Formula	Space group	System	Theory	Remark	Formation energy [eV]
Bi₄Sb₂Te₉	-	neutral Bi on the Te site (Bi_{Te}) (next to 3 Bi) in a sheet, 30-atom cell, from the pure elements	PBEsol+D3(BJ)	doubtful: it includes the strain energy of another functional's geometry	1.1
WTe₂ (tungsten telluride)	-	neutral Te-site vacancy (V_{Te}) (site 1 of 2) in a sheet, 36-atom cell, W-rich	PBE	-	1.8
Ti₂CS MAX phase	-	neutral native C interstitial (Cᵢ), 32-atom cell, from the pure elements	LDA	doubtful: it includes the strain energy of another functional's geometry	3.0
Ti2Sn2S7Te	Pm	neutral S vacancy (site 7 of 7), 24-atom cell, from the pure elements	PBE+D3(BJ)	-	1.8
BiSbSe₃	-	neutral Bi-site vacancy (V_{Bi}) in a sheet, 35-atom cell, from the pure elements	PET-MAD-S 1.6 (machine-learned potential)	-	2.3
AgAl₅S₈	F4̄3m	neutral Ag on the S site (Ag_{S}) (next to 1 Ag and 3 Al), 28-atom cell, from the pure elements	PET-OMat-S (machine-learned potential)	-	3.4
YCoGa₅	P4/mmm	neutral Co-site vacancy (V_{Co}), 28-atom cell, from the pure elements	PBE	-	1.7
La4MgOS6	P63mc	neutral S vacancy (3-fold site), 24-atom cell, from the pure elements	r²SCAN	-	4.6
AgCuIn₄	I422	neutral In on the Cu site (In_{Cu}), 24-atom cell, from the pure elements	PBEsol	-	0.4
GaAlAs₂	R3m	neutral Al-site vacancy (V_{Al}) (site 1 of 2), 32-atom cell, from the pure elements	PBE	doubtful	3.6
MnNiF₄	Cmmm	neutral Mn-site vacancy (V_{Mn}), 24-atom cell, from the pure elements	PBEsol	not the ground state; doubtful	2.3
Ge2Si3	Imm2	neutral Si vacancy (site 1 of 6), 30-atom cell, Ge-rich	PBE	-	3.5
Sn₄Se₅S₃	Cm	neutral Se on the Sn site (Se_{Sn}) (next to 3 S and 3 Se), 24-atom cell, from the pure elements	PBEsol	-	1.7
LuGaO₃	C2/m	neutral O-site vacancy (V_{O}) (site 2 of 3), 30-atom cell, from the pure elements	r²SCAN	doubtful: it includes the strain energy of another functional's geometry	5.4
HfZrTiN₃	P3m1	neutral C interstitial defect (Cᵢ), 24-atom cell, from the pure elements	PET-OMAD-S (machine-learned potential)	-	4.3
GeBi2Te4	-	neutral Bi-on-Ge antisite in a sheet, under +1% of biaxial strain in its plane, 28-atom cell, from the pure elements	PET-OMat-S (machine-learned potential)	-	-0.2
MgSnN₂ (magnesium tin nitride)	P6̄m2	neutral N-site vacancy (V_{N}) (next to 2 Mg and 3 Sn), 32-atom cell, from the pure elements	PET-OMAD-S (machine-learned potential)	-	0.8
Cd₄Se₃Te	P3m1	neutral Te-site vacancy (V_{Te}), 32-atom cell, from the pure elements	PBE	-	2.2
LiPbOI	C2/m	neutral I vacancy, 24-atom cell, from the pure elements	PW91	-	3.3
AgTcO₄ (silver pertechnetate)	I4₁/a	neutral Ag-site vacancy (V_{Ag}), 24-atom cell, from the pure elements	PBEsol	doubtful: it includes the strain energy of another functional's geometry	1.2
Ti2Ga	P63/mmc	neutral Ti vacancy (14-fold site), 36-atom cell, Ti-rich	MACE-MPA-0 (machine-learned potential)	-	1.8
Zr₃CN₂	P3̄m1	neutral N on the C site (N_{C}), 36-atom cell, from the pure elements	PBEsol	-	-2.0
HfNBr	-	neutral N vacancy in a sheet, 24-atom cell, from the pure elements	PW91	doubtful: it includes the strain energy of another functional's geometry	4.5
Al₅P₂As₃	Imm2	neutral Al on the As site (Al_{As}) (site 2 of 2), 30-atom cell, from the pure elements	PBE+D3	doubtful: it includes the strain energy of another functional's geometry	3.9
perovskite Ti₃AlC	-	neutral O interstitial defect (Oᵢ), 40-atom cell, from the pure elements	LAK	doubtful: it includes the strain energy of another functional's geometry	-4.2
delta-molybdenum mononitride	P6₃mc	neutral N-site vacancy (V_{N}) (site 1 of 2), 32-atom cell, N-rich	PBEsol	-	1.9
TiV₃Al₂C₂	P3m1	neutral Al on the Ti site (Al_{Ti}), 32-atom cell, from the pure elements	r²SCAN	-	1.7
InGaAlP₃	P3m1	neutral Ga on the In site (Ga_{In}) (site 2 of 2), 36-atom cell, from the pure elements	PBE	-	-0.5
Sc2Te3	R-3m	neutral Sc vacancy, 35-atom cell, Te-rich	PBE+D3(BJ)	-	1.4
NbCoSn	I-4m2	neutral Co vacancy, under -1.5% of biaxial strain in the (001) plane, 24-atom cell, from the pure elements	PBEsol	-	2.9
KO₃Br	R3m	neutral K-site vacancy (V_{K}), 45-atom cell, from the pure elements	vdW-DF-cx	doubtful: it includes the strain energy of another functional's geometry	6.2
Si₂CGe	P3m1	neutral O interstitial defect (Oᵢ), 32-atom cell, from the pure elements	PBE	-	-1.9